Simulation summary

HISS run on Si dangling bond (backed by two Si and one Ge) with Sb in place of the Si near the interface of SiO2 on Si0.5Ge0.5(001) strained to Si, 0.8 Å into the Si0.5Ge0.5 from interface 2 (remark: one site in one model; shallow levels aren't counted) finished: stable charge state q for EF anywhere in the Si0.5Ge0.5 band gap = 0.00 e